Simulation summary

PdSrZn$_{6}$ (space group P4/mmm); DFT (r2SCAN); electronic DOS at the Fermi energy: 0.46 per eV per atom
AgH$_{6}$K$_{2}$Rh (space group P$\bar{3}$m1); DFT (r2SCAN); 3p-projected electron count per K site in the occupied bands: 6.0; potassium 3p band centre (filled states only, valence band top at zero): -13.17 eV; 4d-projected electron count per Rh site in the occupied bands: 8.4; rhodium 4d band centre (filled states only, valence band top at zero): -1.74 eV; 4d-projected electron count per Ag site in the occupied bands: 9.9; silver 4d band centre (filled states only, valence band top at zero): -2.77 eV
As$_{6}$Cs$_{3}$PaU$_{2}$ (space group C2/m); r²SCAN+rVV10; minimum U–As interatomic distance: 2.84 Å; minimum Pa–As interatomic distance: 2.85 Å; minimum Cs–As interatomic distance: 3.67 Å
Mn3Pt12Sb (space group P4/mmm); DFT (r2SCAN); 5p-projected electron count per Sb site in the occupied bands: 3.0; barycentre of the filled part of the Sb 5p band referenced to the Fermi energy: -5.83 eV
SmCu3Fe4O12 (space group Im-3); r²SCAN+U (remark: 4f levels left out); E$_{hull}$: 28 meV atom⁻¹; mass per unit volume: 6.23 g/cm3; μ$_{net}$ without 4f moments: 0.00 μB per formula unit
CGaMn$_{2}$ MAX phase (space group P6$_{3}$/mmc); DFT (r2SCAN); 450 nm reflectance: 46 %; 550 nm reflectance: 57 %; 633 nm reflectance: 54 %; 650 nm reflectance: 54 %
AsBi$_{2}$La$_{4}$N$_{2}$ (space group C2/m); r²SCAN+rVV10; unscreened Drude plasma energy: 2.08 eV; smallest principal value of unscreened ħω_p: 0.64 eV; position of the lowest plasmon resonance: 12.27 eV; total solar absorptance of an opaque surface: 68 %; luminous transmittance of a 10 nm thick film: 54 %; width of the energy range where the principal components of Re ε differ in sign: 0.56 eV
Ag$_{3}$RbSSe (space group C2/m); r²SCAN shifted to the HSE06 gap; index of refraction at 37° to the a-axis for a wavelength of 589 nm: 2.69; refractive index at 589 nm for light polarized along b: 2.79; refractive index n for 589 nm light polarised at 13° to the c axis: 2.83
AlLa$_{6}$Mg$_{22}$ (space group Fm$\bar{3}$m); DFT (r2SCAN); reflectance dip wavelength: 460 nm; R at the reflectance dip: 59 %
TaZn$_{6}$Zr (space group P4/mmm); DFT (r2SCAN); DOS at E$_{F}$ with SOC: 0.45 per eV per atom; SOC-corrected cohesive energy: 2.93 eV atom⁻¹
YNiP2 (space group I-4m2); DFT (r2SCAN); 450 nm reflectance: 41 %; 550 nm reflectance: 45 %; 633 nm reflectance: 43 %; 650 nm reflectance: 43 %
In$_{6}$O$_{12}$Sb (space group R$\bar{3}$); DFT (r2SCAN); DOS at E$_{F}$ with SOC: 0.41 per eV per atom